Task: estimate the DFT-PBEsol result for Bi2GaIS4 (C2/m) (in the Bi2InS4I lattice).
Answer: average nearest-neighbour interatomic distance 2.637 Å and average of the 6 shortest interatomic distances from the Ga site 2.541 Å

Task: estimate the DFT-r2SCAN result for Sb2Se6Sn3 (P-31m) ([11-20], [0001] shear strain component = +0.75%).
Answer: average nearest-neighbour interatomic distance 2.924 Å, minimum first-shell coordination distance d_min of Sb 2.895 Å and first-shell Sb bond distance (max.) 2.904 Å

Q: What does DFT-r2SCAN give for AuPt5 (Cmmm) (in the Pt5Ni lattice)?
A: The average nearest-neighbour interatomic distance is 2.731 Å and the average of the 12 shortest interatomic distances from the Au site is 2.754 Å.

Q: What does DFT-r2SCAN give for B2Ga2P3Sb (R3m) (in the Al2B2P3Sb lattice)?
A: The average nearest-neighbour interatomic distance is 2.127 Å and the first-shell ⟨d⟩ at the Ga site is 2.308 Å.

Task: estimate the DFT-r2SCAN result for Ge4Ni4Ti3 (Immm) (biaxially strained by +1% in the (001) plane, cell otherwise fixed).
Answer: average nearest-neighbour interatomic distance 2.431 Å, minimum first-shell coordination distance d_min of Ti 2.646 Å and first-shell Ti bond distance (max.) 2.805 Å

Task: estimate the DFT-r2SCAN result for Ag6HfMg3Ti2 (Cmmm) (+2% strain along [100], no Poisson relaxation).
Answer: average nearest-neighbour interatomic distance 2.870 Å, minimum first-shell coordination distance d_min of Mg 2.865 Å and first-shell Mg bond distance (max.) 3.122 Å

Q: What does DFT-PBEsol give for HfO2 (Fm-3m) (in the NpO2 lattice)?
A: The average nearest-neighbour interatomic distance is 2.304 Å and the average of the 8 shortest interatomic distances from the Hf site is 2.304 Å.

Task: estimate the DFT-HSE06 result for CsRbK2Ca4Bi4 (I4mm) (on the lattice of CsRbK2Ca4Sb4).
Answer: average nearest-neighbour interatomic distance 3.354 Å and average of the 4 shortest interatomic distances from the Bi site 3.208 Å

Q: What does DFT-r2SCAN give for In2LaPt (Cmcm) (on the lattice of Mg2LaPt)?
A: The average nearest-neighbour interatomic distance is 2.894 Å and the average of the 12 shortest interatomic distances from the In site is 3.221 Å.

Q: What does DFT-r2SCAN give for AlGaHgNi3 (Pmmm) (biaxially strained by +1% in the (001) plane, cell otherwise fixed)?
A: The average nearest-neighbour interatomic distance is 2.516 Å, the minimum first-shell coordination distance d_min of Ga is 2.444 Å and the first-shell Ga bond distance (max.) is 2.526 Å.

Q: What does DFT-r2SCAN give for NiSbSn (R-3m) (biaxially strained by -1.5% in the (0001) plane, cell otherwise fixed)?
A: The average nearest-neighbour interatomic distance is 2.662 Å, the minimum first-shell coordination distance d_min of Sn is 2.646 Å and the first-shell Sn bond distance (max.) is 3.103 Å.

Q: What does DFT-r2SCAN give for Co3Mo4Pt3 (P3m1) (in the Mo4Co3Ni3 lattice)?
A: The average nearest-neighbour interatomic distance is 2.548 Å and the average of the 12 shortest interatomic distances from the Pt site is 2.626 Å.

Task: estimate the DFT-PBEsol result for FePtRh (I4mm) ([001], [100] shear strain component = +2.4%) (remark: not the ground state).
Answer: average nearest-neighbour interatomic distance 2.559 Å, minimum first-shell coordination distance d_min of Pt 2.602 Å and first-shell Pt bond distance (max.) 2.791 Å

Q: What does DFT-HSE06 give for Y6WS12 (R-3) (-2.4% biaxial strain in the (0001) plane, other dimensions held)?
A: The average nearest-neighbour interatomic distance is 2.513 Å, the minimum first-shell coordination distance d_min of Y is 2.600 Å and the first-shell Y bond distance (max.) is 2.976 Å.

Q: What does DFT-r2SCAN give for Al2AsSb (R3m) (in the Ga2AsSb lattice)?
A: The average nearest-neighbour interatomic distance is 2.519 Å and the average of the 4 shortest interatomic distances from the Al site is 2.561 Å.

Task: estimate the DFT-PBEsol result for In4SiS4 (Cc) (+2% uniaxial strain along [010], other dimensions held).
Answer: average nearest-neighbour interatomic distance 2.445 Å, minimum first-shell coordination distance d_min of In 2.744 Å and first-shell In bond distance (max.) 3.652 Å

Q: What does DFT-r2SCAN give for Au4LiMnZn2 (P4/mmm) (in the MnFeAu4Zn2 lattice)?
A: The average nearest-neighbour interatomic distance is 2.727 Å and the average of the 8 shortest interatomic distances from the Li site is 2.717 Å.

Q: What does DFT-PBEsol give for Al5Ir3Rh (Imm2) (in the RhCo5Ir3 lattice)?
A: The average nearest-neighbour interatomic distance is 2.437 Å and the average of the 12 shortest interatomic distances from the Al site is 2.565 Å.

Q: What does DFT-PBEsol give for AsAu2Ba2Sb (P-6m2)?
A: The average nearest-neighbour interatomic distance is 2.941 Å, the lattice parameter a is 4.642 Å, the lattice constant c is 9.137 Å and the average of the 14 shortest interatomic distances from the Ba site is 3.664 Å.

Task: estimate the rev-vdW-DF2 result for GeBiTe3 (R-3) (on the lattice of GeSbTe3).
Answer: average nearest-neighbour interatomic distance 2.692 Å and average of the 6 shortest interatomic distances from the Bi site 3.168 Å

Q: What does DFT-HSE06 give for B6As5Sb (Pm) (-3% biaxial strain in the (100) plane, other dimensions held)?
A: The average nearest-neighbour interatomic distance is 2.027 Å, the minimum first-shell coordination distance d_min of As is 2.004 Å and the first-shell As bond distance (max.) is 2.094 Å.

Task: estimate the DFT-r2SCAN result for SSn5Te4 (R-3m) (in the Ge5STe4 lattice).
Answer: average nearest-neighbour interatomic distance 2.908 Å and average of the 6 shortest interatomic distances from the Sn site 2.931 Å

Task: estimate the DFT-r2SCAN result for C3Pb2Ta5 (R-3m) (in the Ta5Al2C3 lattice).
Answer: average nearest-neighbour interatomic distance 2.301 Å and average of the 12 shortest interatomic distances from the Pb site 3.008 Å

Task: estimate the DFT-r2SCAN result for Cu2CdGeSe2Te2 (Fmm2) (-2.4% uniaxial strain along [100], other dimensions held).
Answer: average nearest-neighbour interatomic distance 2.479 Å, minimum first-shell coordination distance d_min of Te 2.537 Å and first-shell Te bond distance (max.) 2.795 Å